Calculated properties

hybrid DFT (HSE06) run on 3C-SiC in F-43m, Ru replacing Si, 3C polytype, charge +1, spin 1/2, about D2d symmetry, nucleus: Si with 4 C at 1.88 to 1.89 Å, 5.35 Å from the atom with the most spin, mean of 4 alike (remark: the isotropic part lacks core polarization) finished: ²⁹Si isotropic hyperfine coupling constant = -1.07 MHz, silicon-29 dipolar hyperfine coupling constant (A∥ − A_iso)/2 = -0.26 MHz
r2SCAN on HSE06 geometries run on Si, substitutional Pt adjacent to substitutional Bi, charge 0, spin 1/2, about Cs symmetry, nucleus: Si with 4 Si at 2.35 to 2.36 Å, 5.6 Å from the atom with the most spin (remark: the ground state is unsure; the isotropic part lacks core polarization) finished: ²⁹Si isotropic hyperfine coupling constant = -29.7 MHz, silicon-29 dipolar hyperfine coupling constant (A∥ − A_iso)/2 = -3.82 MHz